DFT (PBE) predicts that L12 Rh3Hf has a net magnetization of 0.00 Bohr magnetons per atom. DFT (PBE) gives antifluorite Ir2P a net magnetization of 0.00 Bohr magnetons per atom. r2SCAN+rVV10 predicts that Ti2CuKSe4 [R-3m, rhombohedral] (remark: the magnetic order is undecided) has a net magnetization of 0.00 Bohr magnetons per atom. r2SCAN meta-GGA gives AlNiO2 [P63/mmc, hexagonal] a net magnetization of 0.00 Bohr magnetons per atom. r2SCAN+rVV10 predicts that CdSiAs2 [P-4m2] has a net magnetization of 0.00 Bohr magnetons per atom. DFT (PBE) gives Co2SiP4S [C2/m, monoclinic] a net magnetization of 0.00 Bohr magnetons per atom. r2SCAN meta-GGA gives ReNaN2 [R-3m, rhombohedral] a net magnetization of 0.00 Bohr magnetons per atom. r2SCAN+rVV10 predicts that CsRb2YBr6 [Pc] has a net magnetization of 0.00 Bohr magnetons per atom. HSEsol gives Cd2GeSe4 [Pnma, orthorhombic] a net magnetization of 0.00 Bohr magnetons per atom. r2SCAN+U gives FrFeF4 [Pmma] a net magnetization of 0.00 Bohr magnetons per atom. DFT (PBE) predicts that Zr2Fe3Si [R-3m] has a net magnetization of 0.67 Bohr magnetons per atom. r2SCAN+rVV10 gives Hg5SCl4 [P-1, triclinic] a net magnetization of 0.00 Bohr magnetons per atom. DFT (PBE) predicts that Cs2AgTaS4 [Fddd] has a net magnetization of 0.00 Bohr magnetons per atom. DFT (PBE) gives Y2WO6 [P-421m] a net magnetization of 0.00 Bohr magnetons per atom. r2SCAN meta-GGA gives BiYbBa2O6 [R-3, rhombohedral] (remark: the magnetic order is undecided) a net magnetization of 0.00 Bohr magnetons per atom. r2SCAN+D4 predicts that 2H-GaS has a net magnetization of 0.00 Bohr magnetons per atom.